According to r²SCAN+rVV10, InGa2Sb3 (space group Cc, monoclinic) has a B0 of 52 GPa.
At the DFT (r2SCAN) level, Sr3Ge2B6O16 (space group P-1, triclinic) shows a B0 of 92 GPa.
At the r²SCAN+U level, MgCd2(PO4)2 (space group P-1, triclinic) shows a B0 of 78 GPa.
At the DFT (r2SCAN) level, GdCo2B2 (space group I4/mmm, tetragonal) shows a B0 of 152 GPa.
At the r²SCAN+U+rVV10 level, VB2O4 (space group P2_1/c, monoclinic) shows a B0 of 194 GPa.
At the DFT (r2SCAN) level, strontium cyanate (space group Cc, monoclinic) shows a B0 of 59 GPa.
According to DFT (r2SCAN), Th3Si2S (space group Immm, orthorhombic) has a B0 of 98 GPa.
According to DFT (r2SCAN), Ti2AlGe3 (space group Amm2, orthorhombic) has a B0 of 120 GPa.
At the DFT (r2SCAN) level, Sc2CoGa8 (space group P4/mmm) shows a B0 of 96 GPa.
According to r²SCAN+rVV10, Li3Pd4Sb (space group Im-3m) has a B0 of 108 GPa.
At the DFT (r2SCAN) level, NaSi2N3 (space group Cmc2_1, orthorhombic) shows a B0 of 200 GPa.
At the DFT (r2SCAN) level, La3ScO6 (space group R-3, rhombohedral) shows a B0 of 130 GPa.